With CHGNet 0.3.0 (machine-learned potential), we obtain for NiAl₃ (nickel trialuminide) in R-3m, rhombohedral (+0.75% (0001) biaxial strain) an E_strain of 0.581 meV per atom and an average in-plane normal stress (+ tensile, − compressive) of 0.877 GPa.
Calculations on CoWP in Pnma, orthorhombic (-1.5% (001) biaxial strain) with CHGNet 0.3.0 (machine-learned potential) (remark: doubtful: it relaxed to a cell whose proportions differ from the given one's by over 8%) yield an E_strain of 2.043 meV per atom and an average in-plane normal stress (+ tensile, − compressive) of -1.750 GPa.